Computed values

[r2SCAN] tetragonal Hf3Ni12Sn in P4/mmm, tetragonal: formation energy from the elements = -0.40 eV/atom
[r2SCAN] tetragonal LaIr2Zn9 in I41/amd, tetragonal: reflectance at 450 nm = 57 %, reflectance at 550 nm = 57 %, reflectance at 633 nm = 61 %, reflectance at 650 nm = 62 %
[r2SCAN] tetragonal MnCoNi2 in P4/mmm, tetragonal: Mn 3d orbital occupancy per atom = 5.7, EF-referenced center of mass of the occupied Mn 3d partial DOS = -2.53 eV, Co 3d orbital occupancy per atom = 7.7, EF-referenced center of mass of the occupied Co 3d partial DOS = -2.84 eV, Ni 3d orbital occupancy per atom = 8.8, EF-referenced center of mass of the occupied Ni 3d partial DOS = -2.23 eV
[r2SCAN] La2AgSi in P21/m: μ_0M_s = 0.091 T, spin polarisation P(EF) = 36 %
[r²SCAN+rVV10] Cs2SrMgAs2 in P-4m2: me* = 0.22 m0
[r2SCAN] Hf2CrNi9 in P4/mmm: worst-axis ρ0λ = 52.8 ×10⁻¹⁶ Ω m², charge-current spin polarization Pj = -20 %
[r2SCAN] MgAl2 in I41/amd: Re εr at 633 nm wavelength = -42, dielectric loss factor ε″ at 633 nm wavelength = 30
[r2SCAN] tetragonal CeRhAsN in P4/nmm, tetragonal: Ce 5d orbital occupancy per atom = 1.7, EF-referenced center of mass of the occupied Ce 5d partial DOS = -3.46 eV, Ce 4f orbital occupancy per atom = 1.0, EF-referenced center of mass of the occupied Ce 4f partial DOS = -1.85 eV, Rh 4d orbital occupancy per atom = 8.2, EF-referenced center of mass of the occupied Rh 4d partial DOS = -3.45 eV